At the r²SCAN level, C substituting for Si at the coincidence interface of Si-terminated CoSi2(111) with N-terminated wurtzite AlN(000-1) (one solute atom per 1.10 nm², matched at 9:13 surface cells, rotated by 13.9°, AlN strained by 0.7% and 0.7%) (remark: not checked against measurements; an idealized interface, with no sites tried inside the AlN; may depend strongly on the coverage; the conductor would break within itself first; includes a transfer of charge that parted faces wouldn't have) shows a free-surface segregation energy E_seg^FS (solute on the AlN fracture surface, referenced to a substitutional site in bulk CoSi2, negative if bound) of -2.97 eV.
At the r²SCAN+rVV10 level, Mn replacing Co at the coincidence interface between the Si-terminated (111) face of CoSi2 and a graphene bilayer (1 solute per 1.10 nm², 3:7 surface-cell coincidence, twist 10.9°, graphene strain 0.1% and 0.1%) (remark: not checked against measurements; an idealized interface, with no sites tried inside the graphene) shows a free-surface segregation energy from a substitutional site in bulk CoSi2 (negative if bound), solute on the CoSi2 fracture surface of -0.46 eV.